{"compound": "zinc-blende GeSi", "system": "N in an interstitial position, ordered model, q = +1", "method": "PBEsol", "remark": "rough, as its electronic state depends on the k-points", "distance between N and its 2 nearest Si neighbours [Å]": 1.75, "dNN(N–Ge) [Å]": 1.88}